Li4(PO4)F (P-1) by HSE06 → computed band gap 7.9 eV
NaFe(SeO4)2 (C2/m) by r2SCAN+U → magnetic moment 0.0 μB/atom
B27Bi8F9O36 (P1, triclinic) by r2SCAN+rVV10 → density 4.28 g/cm³, energy above competing phases 49 meV/atom, cohesive energy 6.10 eV/atom
GaIrSe (Pmn21, orthorhombic) by r²SCAN → density 10.67 g/cm³, energy above competing phases 91 meV/atom, cohesive energy 4.57 eV/atom
CaCo2Zn3 (P6/mmm, hexagonal) by PBE → computed band gap 0.0 eV
Cl6Cu2Pt (C2/m, monoclinic) by r2SCAN+rVV10 → shear modulus 12 GPa, Young's modulus 31 GPa
CuLuO2 (P63/mmc, hexagonal) by r²SCAN → magnetic moment 0.0 μB/atom
cubic perovskite EuH3Li by HSE06 → formation energy -0.6 eV/atom
As2CuDy (P4/nmm, tetragonal) by r²SCAN (remark: 4f levels left out) → computed band gap 0.0 eV
As2Be2KLi (P-3m1, trigonal) by HSE06 → computed band gap 2.0 eV
AuF6FeRb2 (I4/m, tetragonal) by r2SCAN+U → largest atomic moment 4.03 μB, magnetisation 0.00 T, lead of parallel spins over the best other order -9 meV per magnetic atom
Cr2Se3 (R-3c, rhombohedral) by r²SCAN → spin polarisation of a current along its best direction 0.0 %, largest altermagnetic splitting 0.00 eV, mean altermagnetic splitting 0.000 eV, lead of the best altermagnetic order over the best other -88.3 meV per magnetic atom
AgC4CaLi (C2, monoclinic) by r²SCAN → magnetic moment 0.0 μB/atom
AlCrMnRu (F-43m, cubic) by r²SCAN → density 7.11 g/cm³, cohesive energy 4.52 eV/atom, states at Fermi level 0.41 per eV per atom
Ta3CoB3 (Cmcm) by r²SCAN → formation energy -0.8 eV/atom
Co2Fe2O11Sr4 (P2/m, monoclinic) by r2SCAN+U → computed band gap 0.6 eV
Cs2N2Pt (Immm, orthorhombic) by HSE06 → computed least direct gap 1.89 eV
NiFeO(AsO4) (Pnma) by r2SCAN+U → density 4.82 g/cm³, energy above competing phases 12 meV/atom
AgBr3Na2 (P-3m1, trigonal) by HSE06 → computed band gap 3.8 eV
F8HgLu2 (Cm, monoclinic) by a learned potential, on a structure that the potential relaxed and DFT didn't → volume by a learned potential, on a structure that it relaxed and DFT didn't 12.21 Å³ per atom, formation energy by a learned potential, on a structure that it relaxed and DFT didn't -3.586 eV per atom, energy above rivals by a learned potential, on a structure that it relaxed and DFT didn't 48 meV per atom
GeINi (P4/nmm, tetragonal) by r2SCAN+rVV10 → volume 22 Å³/atom
Li4MgWO6 (C2) by r2SCANh → magnetic moment 0.0 μB/atom
NiSiTa (Pnma, orthorhombic) by r²SCAN → bulk modulus 238 GPa
BeFO2Y (Cmcm, orthorhombic) by HSE06 → computed least direct gap 6.94 eV
Heusler CeCu2In by PBE → magnetic moment 0.0 μB/atom
Ni5Os3Ta4Te8 (P1, triclinic) by r2SCAN+rVV10 → volume 20 Å³/atom
Cl4CsGa (P4/nbm, tetragonal) by PBE → computed least direct gap 4.62 eV
alphaII-O5PV by r2SCAN+rVV10 → density 3.41 g/cm³, cohesive energy 5.70 eV/atom
Ba2Mn3Sb2O2 (I4/mmm) by r²SCAN → volume 22 Å³/atom
CoFeO3 (R3c, rhombohedral) by r2SCAN+U → formation energy -1.4 eV/atom
MgSn2F6 (Pnnm) by PBE → volume 21 Å³/atom
RbPbF3 (R-3) by r²SCAN → volume 21 Å³/atom